Simulation summary

Task: estimate the harmonic transition-state theory on r2SCAN+rVV10//rev-vdW-DF2 result for the bond-breaking step that turns adsorbed AlHI into adsorbed AlH plus iodine adatom on Al/Ir-terminated IrAl(110) (remark: the same calculation in rev-vdW-DF2 missed its lab check on barriers; the barrier may be far too high, as the path may not begin at the reactant's lowest pose; DFT didn't follow the whole path; the saddle is mainly another motion than the bond's breaking).
Answer: log10(k_rev/s⁻¹) at 300 °C, per site at unit coverages 6.6

Task: estimate the r2SCAN+rVV10 result for the Mo(100) surface carrying 5.1 adsorbed fluorine atoms per nm², with no termination before adsorption (0.79 nm² cell) (remark: r2SCAN+rVV10's magnetism here may be an artefact).
Answer: Q_Bader (mean) of added F bound to 2 Mo -0.73 e and mean length of the F-Mo bonds formed by added F with Mo coordination number 2 2.118 Å

Q: What does PBEsol (partly with r2SCAN force constants) + T-matrix and Boltzmann transport give for Ge on the Zn site (Ge_Zn) in ZnInGaO₄ (indium gallium zinc oxide) in R3m, rhombohedral (ordered model, charge +2, no free-carrier scattering, 1e20 defects/cm³, averaged over directions) (remark: the same calculation in r2SCAN missed its lab check on dopants that give free carriers; the defect's scattering is probably a little low; the real, disordered material conducts heat much less well)?
A: The κ_L at 200 K is 32.5 W/m·K, the κ_L at 400 K is 14.5 W/m·K and the κ_L at 600 K is 9.30 W/m·K.

Q: What does rev-vdW-DF2 give for cyclic CH₂CH₂CH₂CH₂CH₂CH adsorbed on the Ru(0001) surface?
A: The shortest C–Ru bond length between adsorbate and surface is 2.19 Å, the shortest H–Ru bond length between adsorbate and surface is 1.87 Å, the d(C–H) in the adsorbate is 1.18 Å and the largest C-C bond length inside the adsorbate is 1.54 Å.

Task: estimate the CCSD(T)//ωB97X-D3(BJ) result for the vapor-phase ligand metathesis of SnCl₄ with SiH₂I₂ giving SnCl₃I and SiH₂ClI (remark: not checked against measurements; its basis overbinds saddles with such heavy atoms, so the barrier is probably too low).
Answer: ΔH‡(298 K) relative to separated reactants on the singlet surface 101.1 kJ mol⁻¹

Task: estimate the PBEsol on HSE06 geometries result for an Al monovacancy (V_Al) in AlN (aluminum nitride) (charge 0, spin 3/2, about C3v symmetry).
Answer: integrated spin density summed over all Al sites 0.07 electrons and integrated spin density summed over all N sites 2.93 electrons

Task: estimate the DFT (r2SCAN) result for C on the O site (C_O) in quartz (silica) in P3₂21, trigonal (net spin 1 μB at charge +1 and 2 μB at charge 0, in a metastable form at charge +1) (remark: one charge is never the lowest (negative U); this method missed its lab check).
Answer: charge-state transition level (+1/0) referenced to the VBM 0.62 eV and charge-state transition level (+1/0) under the CBM 5.99 eV

Q: What does RPBE//r2SCAN+rVV10 give for the reaction SiH2Cl* → SiH2* + Cl* (further dissociation; following SiH2Cl2 → SiH2Cl* + Cl*; the grafted Si is bonded to three Cu of the surface) on pristine Cu(111) surface (0.88 nm² cell) (remark: not checked against measurements)?
A: The reaction energy ΔE is 0.38 eV.